Simulation summary

At the GGA-PBEsol level, the (010) surface of orthorhombic VHf<sub>3</sub>NbC<sub>5</sub> (space group Imm2) (4.5 Å thick film) shows a surface energy of 1.91 J/m2.
At the MACE-MPA-0+D3(BJ) (machine-learned potential) level, the (110) surface of cubic LiNbIrAl (space group F-43m) (6.5 Å thick film) shows a surface energy of 2.56 J/m2.
According to PET-MAD-S 1.6 (machine-learned potential), the (110) surface of SrCa4Mg (space group P4/mmm) (8.5 Å film) has a surface energy of 0.51 J/m2.
According to r2SCAN meta-GGA, the (0001) surface of trigonal MgIr<sub>2</sub>Sn<sub>2</sub> (space group P-3m1) (10.8 Å thick film) has a surface energy of 0.89 J/m2.
At the HSE06 hybrid DFT level, the (100) surface of orthorhombic Fr<sub>4</sub>RbBr<sub>5</sub> (space group Immm) (10.2 Å thick film) shows a surface energy of 0.16 J/m2.
At the DFT-LDA level, the (010) surface of Ni3CuSn3 (space group Cm) (6.1 Å film) (remark: doubtful: it includes the strain energy of another functional's geometry) shows a surface energy of 1.26 J/m2.
According to GGA-PBEsol, the (101) surface of tetragonal CaLa<sub>2</sub>O<sub>2</sub> (space group I4/mmm) (12.0 Å thick film) has a surface energy of 0.61 J/m2.
According to HSE06 hybrid DFT, the (010) surface of monoclinic Rb<sub>2</sub>P<sub>2</sub>MnS<sub>6</sub> (space group P2<sub>1</sub>/c) (18.3 Å thick film) has a surface energy of 0.11 J/m2.
At the r2SCAN meta-GGA level, the (110) surface of tetragonal Sc<sub>4</sub>PdAg<sub>3</sub> (space group P4/mmm) (9.4 Å thick film) shows a surface energy of 1.24 J/m2.
At the r2SCAN meta-GGA level, the (100) surface of monoclinic Pt<sub>4</sub>Cu<sub>3</sub>Al (space group C2/m) (3.9 Å thick film) shows a surface energy of 1.99 J/m2.
According to GGA-PBEsol, the (11-20) surface of rhombohedral SrGeF (space group R-3m) (6.1 Å thick film) has a surface energy of 0.70 J/m2.
At the LAK level, the (010) surface of orthorhombic ZnGaNO (space group Pmc2<sub>1</sub>) (5.6 Å thick film) (remark: doubtful: it includes the strain energy of another functional's geometry) shows a surface energy of 1.41 J/m2.
At the HSE06 hybrid DFT level, the (101) surface of tetragonal CoNi<sub>2</sub>Ga<sub>3</sub> (space group P4/mmm) (10.7 Å thick film) (remark: doubtful: it includes the strain energy of another functional's geometry) shows a surface energy of 1.84 J/m2.
According to r2SCAN meta-GGA, the (11-20) surface of trigonal TaMoN<sub>2</sub> (space group P-3m1) (8.6 Å thick film) has a surface energy of 2.53 J/m2.
According to r²SCAN+SOC, the (010) surface of orthorhombic In<sub>5</sub>PAsSb<sub>3</sub> (space group Imm2) (6.7 Å thick film) (remark: doubtful: it includes the strain energy of another functional's geometry) has a surface energy of 0.52 J/m2.
At the SevenNet-0 (machine-learned potential) level, the (001) surface of monoclinic SrN (space group C2/m) (13.3 Å thick film) shows a surface energy of 0.32 J/m2.
According to SG4, the (100) surface of Hf4TiC5 (space group I4/m) (3.6 Å film) (remark: doubtful: it includes the strain energy of another functional's geometry) has a surface energy of 2.82 J/m2.
According to PET-OMAD-S (machine-learned potential), the (10-10) surface of hexagonal Ti<sub>6</sub>SnSb<sub>2</sub> (space group P-62m) (18.6 Å thick film) has a surface energy of 1.59 J/m2.
According to SG4, the (010) surface of orthorhombic Nb<sub>5</sub>Mo (space group Cmmm) (13.7 Å thick film) has a surface energy of 2.46 J/m2.
At the HSE06 hybrid DFT level, the (101) surface of tetragonal Hf<sub>4</sub>NiAl (space group P4/mcc) (6.1 Å thick film) (remark: doubtful: it includes the strain energy of another functional's geometry) shows a surface energy of 1.90 J/m2.
According to HSE12, the (010) surface of monoclinic Sn<sub>5</sub>BiSe<sub>6</sub> (space group C2/m) (6.2 Å thick film) (remark: doubtful: it includes the strain energy of another functional's geometry) has a surface energy of 0.40 J/m2.
At the r2SCAN meta-GGA level, the (001) surface of orthorhombic Au<sub>8</sub>AgIn<sub>2</sub> (space group Immm) (17.7 Å thick film) shows a surface energy of 0.89 J/m2.
At the HSE06 hybrid DFT level, the (110) surface of tetragonal ScZrP<sub>2</sub> (space group P4/mmm) (7.9 Å thick film) (remark: doubtful: it includes the strain energy of another functional's geometry) shows a surface energy of 0.77 J/m2.
According to SevenNet-l3i5 (machine-learned potential), the (110) surface of tetragonal La<sub>2</sub>ScZn (space group P4mm) (5.0 Å thick film) has a surface energy of 0.56 J/m2.
At the HISS level, the (100) surface of tetragonal MoGeSi (space group P4/nmm) (3.4 Å thick film) (remark: doubtful: it includes the strain energy of another functional's geometry) shows a surface energy of 2.24 J/m2.
According to r2SCAN meta-GGA, the (100) surface of monoclinic YPd<sub>2</sub>Au<sub>8</sub> (space group C2/m) (21.6 Å thick film) has a surface energy of 1.16 J/m2.
According to r2SCAN meta-GGA, the (11-20) surface of rhombohedral Zn<sub>4</sub>S<sub>3</sub>Te (space group R3m) (9.8 Å thick film) has a surface energy of 0.33 J/m2.
According to r²SCAN+D3(BJ)-ATM, the (100) surface of tetragonal Sc<sub>5</sub>Sb<sub>4</sub>S (space group I4/mmm) (8.1 Å thick film) has a surface energy of 1.19 J/m2.
At the GGA-PBEsol level, the (11-20) surface of Ca4Ag2ZnGa (space group R-3m) (10.3 Å film) shows a surface energy of 0.73 J/m2.
At the PET-OMAD-S (machine-learned potential) level, the (110) surface of tetragonal BaLa<sub>2</sub>Zn<sub>3</sub> (space group P4/mmm) (8.0 Å thick film) shows a surface energy of 0.60 J/m2.
At the DFT-LDA level, the (101) surface of YNi2Zn4 (space group I4/mmm) (11.7 Å film) (remark: doubtful: it includes the strain energy of another functional's geometry) shows a surface energy of 1.84 J/m2.
At the r2SCAN meta-GGA level, the (100) surface of Ti4Al (space group Imma) (6.6 Å film) shows a surface energy of 2.06 J/m2.